Computed values

When Ca3YS4 (Cmmm) is calculated with r2SCAN, the real relative permittivity (n² − k²) at 633 nm is 1.7 and the Im(ε) at 633 nm is 0.50. When Ca2CuZn3Ge4 (P-4m2) is calculated with r2SCAN, the unscreened Drude ħω_p is 4.64 eV, the minimum unscreened plasma energy over polarizations is 2.54 eV, the position of the lowest plasmon resonance is 14.36 eV, the opaque-surface solar absorptance α_sol is 41 %, the light transmittance τ_v of a 10 nm layer is 26 % and the bandwidth of hyperbolic dispersion is 0.63 eV. When La2TiRh4Si3 (P-4m2) is calculated with r2SCAN, the reflectance at a wavelength of 450 nm is 46 %, the reflectance at a wavelength of 550 nm is 51 %, the reflectance at a wavelength of 633 nm is 45 % and the reflectance at a wavelength of 650 nm is 46 %. We ran r2SCAN+rVV10 on C26H22CuN8O12 (P-1) and found that its hole mass along an axis tilted 5° from [101] is 13 mₑ and its hole effective mass at 5° from the normal to the ac plane is 47 mₑ. When Sr4Bi2O (I4/mmm) is calculated with r2SCAN+rVV10 shifted to the HSE06 gap, the ordinary refractive index at 589 nm is 3.60 and the c-axis refractive index at 589 nm is 3.42. We ran HSE06 on Cs2SnIBrCl2 (I4mm) and found that its theoretical E_g (direct) is 2.03 eV, its theoretical band-gap energy (incl. SOC) is 1.85 eV and its theoretical smallest direct gap including spin–orbit coupling (SOC) is 1.85 eV. We ran r2SCAN on SrTi4N6 (Cmcm) and found that its formation enthalpy is -1.61 eV atom⁻¹. When NaCaTlPb (F-43m) is calculated with r2SCAN, the ε″ (interband, 0.5 eV) is 247, the ε″ (interband, 0.75 eV) is 229, the ε″ (interband, 1 eV) is 67, the ε″ (interband, 1.25 eV) is 26, the ε″ (interband, 1.5 eV) is 13 and the ε″ (interband, 2 eV) is 4.6.